DFT results

| Compound | Space group | Method | Remark | Result |
|---|---|---|---|---|
| Ca8BiAsTe4Br2 | C222 | GGA-PBEsol | - | enthalpy of formation -1.55 eV per atom |
| monoclinic MgAlSc8Cd2Zn4 | P2/m | MACE-MPA-0 (machine-learned potential) | without LO-TO splitting | highest-frequency Γ mode without LO–TO splitting 261 cm^-1 |